Simulation summary

## KTi(HPO4)(PO4) in No. 7
r2SCAN+U results
density: 2.64 g/cm³
energy above competing phases: 77 meV/atom